DFT results

formula  space group  theory  remark  result
hexagonal calcium silicide (Ca3Si4)  P6_3/m, #176  r²SCAN shifted to the HSE06 gap  -  theoretical absorption threshold measured from the band-gap energy 0.13 eV; optical absorption edge at 10 μm⁻¹ (direct transitions only) 1.17 eV; direct absorption coefficient at 589 nm 51 per μm; ideal solar conversion efficiency of a 0.5 micron thick PV cell without phonon-assisted absorption 21.3 %
KLiPa2S5  I4/mcm  r²SCAN shifted to the HSE06 gap  -  theoretical absorption threshold measured from the band-gap energy 0.00 eV; optical absorption edge at 10 μm⁻¹ (direct transitions only) 0.87 eV; ideal solar conversion efficiency of a 0.5 micron thick PV cell without phonon-assisted absorption 26.4 %
rhombohedral silver indium tin bromide (AgInSn2Br6)  R3, #146  r²SCAN+rVV10 shifted to the HSE06 gap  -  theoretical absorption threshold measured from the band-gap energy 0.13 eV; optical absorption edge at 10 μm⁻¹ (direct transitions only) 2.88 eV; direct absorption coefficient at 589 nm 0.00 per μm; ideal solar conversion efficiency of a 0.5 micron thick PV cell without phonon-assisted absorption 12.3 %
Ra2H2Te  I4/mmm  r²SCAN+rVV10 shifted to the HSE06 gap  -  theoretical absorption threshold measured from the band-gap energy 0.14 eV; optical absorption edge at 10 μm⁻¹ (direct transitions only) 3.46 eV; direct absorption coefficient at 589 nm 0.00 per μm; ideal solar conversion efficiency of a 0.5 micron thick PV cell without phonon-assisted absorption 7.5 %
Ag3Cu3P2S8  P1  r²SCAN shifted to the HSE06 gap  -  theoretical absorption threshold measured from the band-gap energy 0.29 eV; optical absorption edge at 10 μm⁻¹ (direct transitions only) 3.23 eV; direct absorption coefficient at 589 nm 0.00 per μm; ideal solar conversion efficiency of a 0.5 micron thick PV cell without phonon-assisted absorption 9.3 %
monoclinic CrCm2O6  C2/c, #15  r²SCAN shifted to the HSE06 gap  -  theoretical absorption threshold measured from the band-gap energy 0.07 eV; optical absorption edge at 10 μm⁻¹ (direct transitions only) 2.82 eV; direct absorption coefficient at 589 nm 0.00 per μm; ideal solar conversion efficiency of a 0.5 micron thick PV cell without phonon-assisted absorption 9.6 %
monoclinic copper titanium sulfide (Cu2TiS3)  C2/m, #12  r²SCAN shifted to the HSE06 gap  -  theoretical absorption threshold measured from the band-gap energy 0.28 eV; optical absorption edge at 10 μm⁻¹ (direct transitions only) 1.54 eV; direct absorption coefficient at 589 nm 17 per μm; ideal solar conversion efficiency of a 0.5 micron thick PV cell without phonon-assisted absorption 24.1 %
monoclinic K2YSbSe4  P2/m, #10  r²SCAN+rVV10 shifted to the HSE06 gap  -  theoretical absorption threshold measured from the band-gap energy 0.19 eV; optical absorption edge at 10 μm⁻¹ (direct transitions only) 2.77 eV; direct absorption coefficient at 589 nm 0.72 per μm; ideal solar conversion efficiency of a 0.5 micron thick PV cell without phonon-assisted absorption 17.3 %
monoclinic indium tin selenide (In2Sn2Se5)  C2/m, #12  r²SCAN+rVV10 shifted to the HSE06 gap  -  theoretical absorption threshold measured from the band-gap energy 0.12 eV; optical absorption edge at 10 μm⁻¹ (direct transitions only) 1.25 eV; direct absorption coefficient at 589 nm 32 per μm; ideal solar conversion efficiency of a 0.5 micron thick PV cell without phonon-assisted absorption 14.9 %
Nd2MgFeO6  P21/c  r²SCAN+U shifted to the HSE06 gap  4f levels left out  theoretical absorption threshold measured from the band-gap energy 0.09 eV; optical absorption edge at 10 μm⁻¹ (direct transitions only) 2.79 eV; direct absorption coefficient at 589 nm 7.8 per μm; ideal solar conversion efficiency of a 0.5 micron thick PV cell without phonon-assisted absorption 13.6 %
rhombohedral potassium strontium niobium fluoride (K2SrNb6F18)  R-3, #148  r²SCAN shifted to the HSE06 gap  -  theoretical absorption threshold measured from the band-gap energy 0.00 eV; optical absorption edge at 10 μm⁻¹ (direct transitions only) 2.23 eV; direct absorption coefficient at 589 nm 0.00 per μm; ideal solar conversion efficiency of a 0.5 micron thick PV cell without phonon-assisted absorption 8.0 %
MgMoN2  P63/mmc  r²SCAN shifted to the HSE06 gap  -  theoretical absorption threshold measured from the band-gap energy 1.15 eV; optical absorption edge at 10 μm⁻¹ (direct transitions only) 2.85 eV; direct absorption coefficient at 589 nm 0.00 per μm; ideal solar conversion efficiency of a 0.5 micron thick PV cell without phonon-assisted absorption 6.3 %
tetragonal sodium cadmium gallium telluride (NaCd2GaTe4)  I-42m, #121  r²SCAN+rVV10 shifted to the HSE06 gap  -  theoretical absorption threshold measured from the band-gap energy 0.18 eV; optical absorption edge at 10 μm⁻¹ (direct transitions only) 2.81 eV; direct absorption coefficient at 589 nm 2.6 per μm; ideal solar conversion efficiency of a 0.5 micron thick PV cell without phonon-assisted absorption 22.7 %
Fr3Sn2Br7  I4/mmm  r²SCAN+rVV10 shifted to the HSE06 gap  -  theoretical absorption threshold measured from the band-gap energy 0.00 eV; optical absorption edge at 10 μm⁻¹ (direct transitions only) 2.07 eV; direct absorption coefficient at 589 nm 11 per μm; ideal solar conversion efficiency of a 0.5 micron thick PV cell without phonon-assisted absorption 33.2 %
Sc2I3Br  C2/m  r²SCAN+rVV10 shifted to the HSE06 gap  -  theoretical absorption threshold measured from the band-gap energy 0.21 eV; optical absorption edge at 10 μm⁻¹ (direct transitions only) 0.61 eV; direct absorption coefficient at 589 nm 26 per μm; ideal solar conversion efficiency of a 0.5 micron thick PV cell without phonon-assisted absorption 7.6 %
AmTeO5  P-1  r²SCAN shifted to the HSE06 gap  -  theoretical absorption threshold measured from the band-gap energy 0.11 eV; optical absorption edge at 10 μm⁻¹ (direct transitions only) 2.63 eV; direct absorption coefficient at 589 nm 0.00 per μm; ideal solar conversion efficiency of a 0.5 micron thick PV cell without phonon-assisted absorption 12.8 %
monoclinic rubidium barium mercury fluoride (Rb2BaHgF8)  P2/m, #10  r²SCAN shifted to the HSE06 gap  -  theoretical absorption threshold measured from the band-gap energy 0.00 eV; optical absorption edge at 10 μm⁻¹ (direct transitions only) 1.92 eV; direct absorption coefficient at 589 nm 13 per μm; ideal solar conversion efficiency of a 0.5 micron thick PV cell without phonon-assisted absorption 27.0 %
Tl2RuBr6  C2/m  r²SCAN+rVV10 shifted to the HSE06 gap  -  theoretical absorption threshold measured from the band-gap energy 0.20 eV; optical absorption edge at 10 μm⁻¹ (direct transitions only) 2.20 eV; direct absorption coefficient at 589 nm 4.2 per μm; ideal solar conversion efficiency of a 0.5 micron thick PV cell without phonon-assisted absorption 22.9 %
monoclinic KYGeSe3  P2_1/m, #11  r²SCAN+rVV10 shifted to the HSE06 gap  -  theoretical absorption threshold measured from the band-gap energy 0.15 eV; optical absorption edge at 10 μm⁻¹ (direct transitions only) 2.22 eV; direct absorption coefficient at 589 nm 3.3 per μm; ideal solar conversion efficiency of a 0.5 micron thick PV cell without phonon-assisted absorption 26.1 %
monoclinic rubidium copper fluoride (Rb4CuF7)  C2/m, #12  r²SCAN shifted to the HSE06 gap  -  theoretical absorption threshold measured from the band-gap energy 0.02 eV; optical absorption edge at 10 μm⁻¹ (direct transitions only) 3.64 eV; direct absorption coefficient at 589 nm 0.00 per μm; ideal solar conversion efficiency of a 0.5 micron thick PV cell without phonon-assisted absorption 9.7 %
Sr2InWO6  P21/c  r²SCAN+U shifted to the HSE06 gap  -  theoretical absorption threshold measured from the band-gap energy 0.30 eV; optical absorption edge at 10 μm⁻¹ (direct transitions only) 4.49 eV; direct absorption coefficient at 589 nm 2.8 per μm; ideal solar conversion efficiency of a 0.5 micron thick PV cell without phonon-assisted absorption 13.2 %
La2CuGaS5  Cmc21  r²SCAN shifted to the HSE06 gap  -  theoretical absorption threshold measured from the band-gap energy 0.23 eV; optical absorption edge at 10 μm⁻¹ (direct transitions only) 3.30 eV; direct absorption coefficient at 589 nm 0.85 per μm; ideal solar conversion efficiency of a 0.5 micron thick PV cell without phonon-assisted absorption 18.1 %
Fr2NiPo2  Immm  r²SCAN shifted to the HSE06 gap with spin–orbit coupling  -  theoretical absorption threshold measured from the band-gap energy 0.43 eV; optical absorption edge at 10 μm⁻¹ (direct transitions only) 1.64 eV
monoclinic Pa2SeCl8  C2/m, #12  r²SCAN+rVV10 shifted to the HSE06 gap  -  theoretical absorption threshold measured from the band-gap energy 0.07 eV; optical absorption edge at 10 μm⁻¹ (direct transitions only) 2.79 eV; direct absorption coefficient at 589 nm 0.00 per μm; ideal solar conversion efficiency of a 0.5 micron thick PV cell without phonon-assisted absorption 8.2 %
rhombohedral Sb2Se2S  R3m, #160  r²SCAN+rVV10 shifted to the HSE06 gap  -  theoretical absorption threshold measured from the band-gap energy 0.23 eV; optical absorption edge at 10 μm⁻¹ (direct transitions only) 1.39 eV; direct absorption coefficient at 589 nm 50 per μm; ideal solar conversion efficiency of a 0.5 micron thick PV cell without phonon-assisted absorption 20.1 %
K2PbO3  P63/mcm  r²SCAN shifted to the HSE06 gap  -  theoretical absorption threshold measured from the band-gap energy 0.31 eV; optical absorption edge at 10 μm⁻¹ (direct transitions only) 3.11 eV; direct absorption coefficient at 589 nm 0.00 per μm; ideal solar conversion efficiency of a 0.5 micron thick PV cell without phonon-assisted absorption 8.3 %
orthorhombic CuAsTe2  Pnma, #62  r²SCAN+rVV10 shifted to the HSE06 gap  -  theoretical absorption threshold measured from the band-gap energy 0.14 eV; optical absorption edge at 10 μm⁻¹ (direct transitions only) 1.06 eV; direct absorption coefficient at 589 nm 53 per μm; ideal solar conversion efficiency of a 0.5 micron thick PV cell without phonon-assisted absorption 20.1 %
MgCd2Se2S  Cmc21  r²SCAN+rVV10 shifted to the HSE06 gap  -  theoretical absorption threshold measured from the band-gap energy 0.05 eV; optical absorption edge at 10 μm⁻¹ (direct transitions only) 3.66 eV; direct absorption coefficient at 589 nm 0.00 per μm; ideal solar conversion efficiency of a 0.5 micron thick PV cell without phonon-assisted absorption 12.1 %
orthorhombic thallium lead plutonium fluoride (Tl2PbPuF8)  Pmmm, #47  r²SCAN shifted to the HSE06 gap  -  theoretical absorption threshold measured from the band-gap energy 0.12 eV; optical absorption edge at 10 μm⁻¹ (direct transitions only) 5.33 eV; direct absorption coefficient at 589 nm 0.00 per μm; ideal solar conversion efficiency of a 0.5 micron thick PV cell without phonon-assisted absorption 4.8 %
Ca2MnNpO6  R-3  r²SCAN+U shifted to the HSE06 gap  -  theoretical absorption threshold measured from the band-gap energy 0.19 eV; optical absorption edge at 10 μm⁻¹ (direct transitions only) 2.30 eV; direct absorption coefficient at 589 nm 0.00 per μm; ideal solar conversion efficiency of a 0.5 micron thick PV cell without phonon-assisted absorption 16.5 %
K3PaV2Se6  C2/m  r²SCAN+rVV10 shifted to the HSE06 gap  -  theoretical absorption threshold measured from the band-gap energy 0.02 eV; optical absorption edge at 10 μm⁻¹ (direct transitions only) 2.60 eV; direct absorption coefficient at 589 nm 0.00 per μm; ideal solar conversion efficiency of a 0.5 micron thick PV cell without phonon-assisted absorption 16.1 %
Mg2CdP2  P3m1  r²SCAN shifted to the HSE06 gap  -  theoretical absorption threshold measured from the band-gap energy 0.43 eV; optical absorption edge at 10 μm⁻¹ (direct transitions only) 2.67 eV; direct absorption coefficient at 589 nm 2.9 per μm; ideal solar conversion efficiency of a 0.5 micron thick PV cell without phonon-assisted absorption 19.5 %